Computed values

optB88-vdW run on Zn3CdO4 (Pm-3m) (remark: doubtful: the cell and its end members may not have kept one structure) finished: energy of mixing from CdO and ZnO in the Fm-3m structure = 93.84 meV/atom